Computed values

Compound	Case	Theory	Remark	C 1s XPS peak position on a binding-energy scale zeroed at the adsorbate-free surface's vacuum level and calibrated with one measured line [eV]
α-cristobalite SiO₂(101) with 4.9 Q³ silanols/nm²	C atom (in C4H11N2, which has no bond to the surface; bonded to 3 H and N; one of 2 alike) of reacted N,N'-dimethylacetamidine (turned into C4H11N2 (with H from the slab, with no bond to the surface)), θ = 0.61 nm⁻²	HSE06 ΔSCF on r2SCAN+rVV10 geometries	its lab check passed, but had no case like this; other products may be lower	292.07